DFT results

[PBEsol+SOC] neptunium arsenide (NpAs) (Fm-3m), (001) surface, 14.3 Å film: net magnetization = 1.66 μ_B/atom
[r2SCAN] Mg3Ga2GeO8 (Cm), neutral Ga vacancy (site 1 of 2), 28-atom cell, from the pure elements: formation energy E_f = 9.24 eV